Computed values

reactant complex of the gas-phase oxidative addition Ir(acac)(CO) + SiH2Cl2 → IrH(SiHCl2)(acac)(CO), singlet; acac: acetylacetonate
functional: ωB97M-V//ωB97X-D3(BJ)
remark: not checked against measurements
relative enthalpy at 298 K (vs. separated reactants): -99.8 kJ/mol

SiO₂ (amorphous, dried, strained and exposed Si, free OH: 1.4/nm²), N atom (in C2H6N; bonded to 2 C, and to Si of the surface) of reacted Ta(NMe2)5 (split into C8H24N4Ta (on O) and C2H6N (on Si)), coverage 0.69 per nm²
functional: r2SCAN ΔSCF on r2SCAN+rVV10 geometries
remark: not checked against measurements; one small patch, and a learned potential made the glass; the surface is metastable, as it has a lower form; other products may be lower
core-level N 1s binding-energy shift (relative to N bonded to 2 C and Ta in gaseous Ta(NMe2)5, the mean over its unlike such atoms): 1.63 eV
initial-state part of the N 1s shift (relative to N bonded to 2 C and Ta in gaseous Ta(NMe2)5, the mean over its unlike such atoms): 1.52 eV
final-state (screening) part of the N 1s shift (relative to N bonded to 2 C and Ta in gaseous Ta(NMe2)5, the mean over its unlike such atoms): 0.11 eV

vanadium disilicide (VSi₂) [P6₂22, No. 180], (10-11) surface, outer planes as cut: Si2/Si/VSi/V at depths of 0.0/0.6/1.1/1.7 Å
functional: RPBE//rev-vdW-DF2
remark: not checked against measurements
electron work function: 4.89 eV
experiment: VSi2 (P6222): work function = 3.2 eV (298 K)

4H-silicon carbide, C-site B (B_{C}), 4H polytype, charge -1, C3v symmetry, atom: the defect's B, with 4 Si as neighbours
functional: PBEsol at r2SCAN's lattice
largest wavenumber from the one-atom partial Hessian (rest of the lattice frozen): 802 cm^-1

anatase polymorph of TiO₂ with 1 In and 1 Sb incorporated substitutionally at Ti sites for every 8 formula units, lowest arrangement found, stress-free, space group P1
functional: HSE06 on r2SCAN+rVV10 geometries
remark: not checked against measurements
computed E_g: 3.80 eV

Hf₀.₅Zr₀.₅O₂:Ge (6.25 cat%) in the monoclinic P21/c phase, clamped to the polar phase's (111) plane at -2% biaxial strain, in its own lowest orientation, one quasi-random Hf15Zr15Ge2O64 cell
functional: r2SCAN+rVV10
remark: the monoclinic phase is strongly distorted
effective coordination number of Ge: 5.4
mean Ge bond length: 1.898 Å
effective coordination number of Hf: 6.3
mean Hf bond length: 2.110 Å
effective coordination number of Zr: 6.2
mean Zr bond length: 2.115 Å

IGZO (InGaZnO₄) [P2/m, No. 10], Ga-site Y (Y_{Ga}), Ga and Zn ordered in rows, charge 0, atom: O with 1 Ga at 1.86 Å, 2 Zn at 1.95 to 2.29 Å and 1 Y at 2.14 Å, 2.1 Å from the defect
functional: r2SCAN ΔSCF
remark: such values missed their lab check
O 1s core-level shift relative to the same site in the perfect crystal: -0.31 eV
ΔE_B(O 1s) relative to the perfect-crystal O site average: -0.05 eV
initial-state O 1s binding-energy shift with respect to the corresponding site in the pristine crystal: -0.35 eV
final-state term of the O 1s CLS (referenced to the equivalent site in the defect-free bulk): 0.04 eV

the gas-phase reaction CH3C(O)OH + Si(OCH3)(OSiH3)3 → CH3OH + Si(OSiH3)3(OC(O)(CH3)), second reactant: a molecular model of a methoxy group; surface modeled: silica
functional: r2SCAN-D4//ωB97X-D3(BJ)
remark: not checked against measurements
molar reaction enthalpy Δ_rH at T = 298 K: 4.7 kJ/mol

amorphous In-Ga-Zn-O (In:Ga:Zn = 2:1:3), O atom (bonded to 1 In, 1 Ga and 1 Zn; 2.89 Å from the defect) at an O vacancy holding one H (charge +1; as H on metal; the missing O was bonded to 2 In, 1 Ga and 1 Zn; nearest metals In at 2.1 Å, In at 2.3 Å, Ga at 2.3 Å, Zn at 3.0 Å and Zn at 3.4 Å)
functional: r²SCAN
remark: not checked against measurements; a learned potential made the glass; without the cell's charged background, about 0.2 eV higher per unit of positive charge; with the core hole its sign may differ
initial-state O 1s core-level binding energy shift relative to the O average in the defect-free film: 0.07 eV
initial-state O 1s core-level binding energy shift relative to the same atom in the defect-free structure: 0.16 eV

gaseous ZnCl(NEtMe), name: chloro(ethylmethylamido)zinc
functional: B2GP-PLYP-D3(BJ)//ωB97X-D3(BJ)
remark: not checked against measurements
vertical ionization energy: 8.00 eV
adiabatic ionization energy: 7.81 eV
adiabatic EA: 0.48 eV
VDE (anion): 1.81 eV

Si0.5Ge0.5(100)-(2×1), with one Cl on each dimer atom versus amorphous SiO2 with 4.1 OH per nm², initial uptake of PCl3 with no inhibitor, precursor at 10 Pa
functional: transition-state theory on HSE06-D3(BJ)//r2SCAN+rVV10 (no better than guessing on published processes)
remark: r2SCAN+rVV10 missed its lab check on sticking probabilities; first steps on ideal surfaces, not a film's selectivity; one patch of a glass that a learned potential made; the limits are for a further step that takes 1 s or no time; the slab has a lower form; this approach missed its lab check on selectivity
lower bound on the uptake rate ratio of chlorine-terminated SiGe to SiO₂ at 400 °C (in orders of magnitude): -11.7
lower bound on the uptake rate ratio of chlorine-terminated SiGe to SiO₂ at 500 °C (in orders of magnitude): -11.9
lower bound on the uptake rate ratio of chlorine-terminated SiGe to SiO₂ at 600 °C (in orders of magnitude): -12.1
upper limit of log10(uptake rate on Cl-terminated SiGe / uptake rate on SiO₂) at 400 °C: -6.8
upper limit of log10(uptake rate on Cl-terminated SiGe / uptake rate on SiO₂) at 500 °C: -5.9
upper limit of log10(uptake rate on Cl-terminated SiGe / uptake rate on SiO₂) at 600 °C: -5.3

the gas-phase dissociation Pt(CO)3(PH3)⁺ → Pt(CO)2(PH3)⁺ + CO
functional: ωB97M-V//ωB97X-D3(BJ)
remark: not checked against measurements
dissociation energy at 0 K: 0.62 eV